First-principles data

With LDA, we obtain for Hg₂ZnSb₂ (mercury zinc antimonide) [P3m1] (+0.5% (0001) biaxial strain) a density of states within about 0.2 eV of the Fermi energy of 0.438 states/eV per atom.